- Mg3Cu2Zn (space group Cmmm): r2SCAN meta-GGA ΔHf -0.07 eV per atom
- MgSe2 (space group Pnnm): DFT-LDA (remark: doubtful: it includes the strain energy of another functional's geometry) ΔHf -0.81 eV per atom
- MgYZnGa (space group F-43m): r2SCAN meta-GGA ΔHf -0.42 eV per atom
- Hf2GaAl3 (space group R-3m): optB88-vdW ΔHf -0.46 eV per atom
- La2Ni3Ga (space group P-6m2): DFT-LDA ΔHf -0.40 eV per atom
- NbWAl (space group Imma): r2SCAN meta-GGA ΔHf -0.13 eV per atom
- MnCu2Ga (space group Fm-3m): r2SCAN meta-GGA ΔHf -0.15 eV per atom
- Ti2PtNiAl2 (space group P-6m2): PET-OMat-S (machine-learned potential) ΔHf -0.71 eV per atom